| compound | space group | case | theory | remark | net spin moment of the cell [μB] | largest spin moment on one atom [μB] |
|---|---|---|---|---|---|---|
| Zn3MgS3Te | Pm, monoclinic | Zn-site Li (site 3 of 3), dopant: Li, 16.7% | r²SCAN | doubtful: the k-mesh, or the interpolation on it, may be too coarse | 0.500 | 0.134 |
| MnCsF4 | P4/n, tetragonal | neutral vacancy on the F sublattice (3-fold site), simulation box of 24 atoms | HLE16 | - | 17 | 4.657 |